Calculated properties

At the rev-vdW-DF2 level, the band of the umbrella of CH3 bonded to C (mixed with the wag of CH2 bonded to C and N; 4 modes per cell) at the reacting site before the step O-H* + O-Hf(NEtMe)3* → (O)2Hf(NEtMe)2* + HNEtMe (earlier: Hf(NEtMe)4 binds at O-H and loses NEtMe as HNEtMe) on a-SiO2 (4.1 OH/nm²) (in-plane cell area of 1.5 nm²) (remark: not checked against measurements; one small patch, and a learned potential made the glass) shows an IIR per cell (E ⊥ surface) of 12 km/mol.

At the DFT-PBEsol level, the band of the umbrella of CH3 bonded to Si (3 modes per cell) at the reacting site after the step SiMe3Cl → SiMe3* + Cl* on bare p(2x2) Si(100) slab with buckled Si–Si dimers (in-plane cell area of 1.2 nm²) (remark: not checked against measurements; the product may have lower forms) shows an IIR per cell (E ⊥ surface) of 8.1 km/mol.